Simulation summary

Formula & Symmetry & System & Method & Remark & Result \\
\hline
Pb2Hg4Se3S3 & P1 & (001) biaxial strain, ε = +3% & r²SCAN & - & cell parameter a 7.032 Å; lattice parameter b 7.212 Å; c 7.917 Å; mass per unit volume 7.079 g/cm3; ⟨dNN⟩ 2.618 Å; shortest S–neighbor distance in the first coordination shell 2.542 Å \\
MgCdPb2As4 & I-4 & - & HSE06 & - & E_f -0.14 eV/atom \\
HfNbCu & P4/nmm & - & HSE06 & - & V/N 17.3 A^3/atom \\
HgTlBiSnBr4 & Cm & - & WC & doubtful: it includes the strain energy of another functional's geometry & E_f -0.58 eV/atom \\